Simulation summary

At the rev-vdW-DF2 level, a neutral missing palladium atom in Ni₃PdCaB in #191 (36-atom cell, from the pure elements) (remark: doubtful: it includes the strain energy of another functional's geometry) shows a defect formation energy of 1.56 eV.

At the r2SCAN+rVV10 level, a sheet of HfMo2O8 in P-3m1 (2 layers) shows a hole effective mass (harmonic mean over directions) of 4.766 m_0.

At the LDA level, a neutral missing phosphorus atom (site 2 of 3) in ordered GaP₀.₃₇₅As₀.₆₂₅ in #160 (48-atom cell, from the pure elements) (remark: doubtful: it includes the strain energy of another functional's geometry) shows a defect formation energy of 3.50 eV.

According to HSE06, the (010) surface plane of Ga₂PdLaSi in #44 (12.6 Å film) has a computed Eg of 0.00 eV.

At the r²SCAN level, the (100) surface plane of Al₂InP₂Sb in #44 (12.3 Å film) shows an ionisation energy of 5.16 eV.

At the HSE06 level, the (101) surface of U2N2Te in I4/mmm (3.7 Å film) shows an ionisation energy of 3.01 eV.

According to SevenNet-0 (machine-learned potential), a neutral Ta-on-Li antisite in Na2LiTaS4 in P-42m (32-atom cell, from the pure elements) has a defect formation energy of 1.55 eV.

At the PBEsol+DMFT level, the (100) surface plane of AlIr₂NbCa in #119 (8.3 Å film) shows a long-time d-shell moment in the paramagnet (maximum over sites) of 0.420 Bohr magnetons, a maximum instantaneous local moment of a d shell of 1.805 Bohr magnetons and a quasiparticle mass renormalization of 1.127.